According to r2SCAN+rVV10, Cr3Nb5Se20 in Pm has an interlayer slip barrier per unit area of 5.10 meV Å⁻² and an interlayer sliding barrier (at the harder gap if there are two) of 5.10 meV Å⁻².
At the vdW-DF-cx level, trigonal N₂Sr₂Zr in P3̄m1 shows an interlayer slip barrier per unit area of 0.15 meV Å⁻² and an interlayer sliding barrier (at the harder gap if there are two) of 0.15 meV Å⁻².